Simulation summary

monoclinic Li2Mn2(SO4)3 (space group C2/c, No. 15) / r2SCAN+U / nearest neighbours (S–O) 1.46 Å / nearest neighbours (Li–O) 1.97 Å / nearest neighbours (Mn–O) 2.09 Å
β-FeMoO4 / r2SCAN+U / mean Bader basin volume (Fe) 9.6 Å³ / mean Bader basin volume (Mo) 10.9 Å³ / mean Bader basin volume (O) 15.4 Å³
monoclinic Na2CuHgF6 (space group P21/c, No. 14) / DFT-r2SCAN / sizes of spin moments (with spin-orbit coupling, Cu) 0.76 μB / net spin moment (with spin-orbit coupling) 1.00 μB per formula unit
tetragonal Co4Ga (space group I4/m, No. 87) / DFT-r2SCAN / elastic constant (C11) 257 GPa / elastic constant (C12) 130 GPa / elastic constant (C13) 162 GPa / elastic constant (C33) 242 GPa / elastic constant (C44) 124 GPa / elastic constant (C66) 99.4 GPa